a-SiO2 slab with 4.1 surface OH per nm², reaction OH* + HCOOH → O2CH* + H2O, 1.45 nm² supercell by r²SCAN+rVV10 (remark: this method missed its lab check on barriers; a higher saddle may lie on the way; an unconfirmed saddle; one patch of a glass that a learned potential made; other bonds change too; the slab has a lower form) => activation barrier from the adsorbed state 0.93 eV, TS energy relative to separated reactants 0.02 eV
clean, stepped (001) surface of silicon (2×1, SB steps, rebonded edge), reaction H2O(g) → OH* + H* (dissociative adsorption) at two neighbouring rebonded atoms at a step's foot (bare Si and bare Si), 4.73 nm² surface cell by r²SCAN+rVV10 (remark: this method missed its lab check on barriers; the steps were kept buckled, though a level form with spins is lower in some methods) => activation energy from the adsorbed state 0.10 eV, transition state energy with respect to the isolated reactants -0.85 eV